Y₄PdSe₃ in Cmmm, no. 65 was studied in r²SCAN, where its average partial charge on yttrium by Bader partitioning equals 1.73 e, its average partial charge on palladium by Bader partitioning equals -2.18 e and its average partial charge on selenium by Bader partitioning equals -1.58 e.
IrS₄ in P2₁/c, no. 14 was studied in r2SCAN+rVV10, where its real part of the relative permittivity at 633 nm equals 8.6 and its ε″(633 nm) equals 4.9.
Within HSE, K₂ReBr₄Cl₂ in C2/m, no. 12 is found to have a calculated E_g of 2.68 eV.
Hf₂Zn₃In₃ in Pmmm, no. 47 was studied in r²SCAN, where its unscreened free-carrier plasma energy ħω_p equals 5.27 eV, its lowest unscreened intraband plasma energy over electric-field directions equals 4.92 eV, its lowest plasmon excitation energy equals 13.29 eV, its solar absorptance α_s (opaque) equals 45 %, its visible transmittance T_vis at a film thickness of 10 nm equals 16 % and its bandwidth of hyperbolic dispersion equals 0.00 eV.
Within r²SCAN, Ni2In-type CaH2 in P63/mmc is found to have an energy separation ΔE to the next valence band of 2.10 eV.
Hf₄NSe₅ in C2/m, no. 12 was studied in r²SCAN, where its NN Hf–N separation equals 2.24 Å and its NN Hf–Se separation equals 2.61 Å.
Ba3Zn2In2Sn4 in P-3m1 was studied in r²SCAN, where its mean Bader basin volume V_Bader of Ba equals 30.1 Å³, its mean Bader basin volume V_Bader of Zn equals 24.6 Å³, its mean Bader basin volume V_Bader of In equals 29.0 Å³ and its mean Bader basin volume V_Bader of Sn equals 40.0 Å³.
Within r2SCAN+rVV10 shifted to the HSE06 gap, Sr₂NCl₃ in C2/m, no. 12 is found to have a real part of the refractive index for E ∥ b at 589 nm of 1.77, an index of refraction at 589 nm approximately perpendicular to the bc-plane of 1.92 and a n (λ = 589 nm, E at 6° to c) of 2.05.
C₈H₂Cu₂N₁₂O in C2/c, no. 15 was studied in r2SCAN+rVV10, where its net spin moment equals 0.08 μB per atom.
Within r²SCAN, Co2ZnC in R3m is found to have a net spin moment of 0.00 μB per atom.
193Ir Mössbauer spectroscopy of Mg₂TiIr₅Si₂ in P4/mbm, no. 127 was studied in r²SCAN, where its ⟨δ⟩ relative to Ir metal equals 0.10 mm/s.
Within r²SCAN, Cu₂MnGaSe₄ in I4̄, no. 82 is found to have a bulk modulus B of 65 GPa.